crystal	theory	result
Si diffusion step along Si(0)-Si(II)-O at the Si(111)-SiO₂ boundary (structure A, entry 74, 2.41 Å Si-Si bond, 150° Si-O-Si angle)	PET-MAD (a learned potential)	energy of formation relative to the atom in the silicon crystal 3.09 eV; migration barrier height ΔEm 0.612 eV
Ge hopping along O-Si⁴⁺-O at a Si(001)/SiO2 interface, model A (around 18: Si-O-Si 144° and 154°) at +0.7% strain	PET-MAD (a learned potential)	energy of formation relative to the atom in the silicon crystal 3.11 eV; migration barrier height ΔEm 1.36 eV
P jump along Si(0)-Si(II)-O in model E of the Si(110)–SiO₂ interface (entry no. 30, Si-Si distance 2.35 Å, Si-O-Si angle 138°)	PET-MAD (a learned potential)	energy of formation relative to the atom in the silicon crystal 2.70 eV; energy after the jump minus energy before 0.106 eV
O migration along O–Si⁴⁺–O in amorphous SiO₂ (model E, site 1, ∠Si–O–Si = 112° and 160°)	HSE	energy of formation relative to the atom in the silicon crystal 4.86 eV; energy after the jump minus energy before -0.259 eV; migration barrier height ΔEm 2.46 eV
Pb hopping along Si⁰-Si²⁺-O at a rough Si(001)/SiO2 interface (entry 8: Si-Si 2.30 Å, Si-O-Si 132°)	PET-MAD (a learned potential)	energy of formation relative to the atom in the silicon crystal 2.02 eV; energy after the jump minus energy before -0.391 eV
carbon migrating in amorphous SiO₂ model C along the 155° Si⁴⁺-O-Si⁴⁺ bridge at site 42	HSE06 (VASP, on a learned potential's structure)	energy of formation relative to the atom in the silicon crystal 4.48 eV; migration barrier height ΔEm 0.658 eV
As hopping along O-Si⁴⁺-O at a rough Si(001)/SiO2 interface (around 25: Si-O-Si 146° and 135°)	PET-MAD (a learned potential)	energy of formation relative to the atom in the silicon crystal 4.70 eV; energy after the jump minus energy before -0.836 eV
B hop along Si(0)-Ge-O (Ge in place of Si(II), Si(001)/SiO₂ interface, model A, entry #32, r(Si-Si) = 2.36 Å, θ(Si-O-Si) = 142°)	HSE	energy of formation relative to the atom in the silicon crystal 3.20 eV; energy after the jump minus energy before -1.51 eV